DFT results

Task: estimate the HSE06 result for Co_In in ZB InAs (remark: this charge state isn't settled).
Answer: dNN(Co–As) at q = -1 2.46 Å and displacement of Co from the lattice site in charge state -1 0.05 Å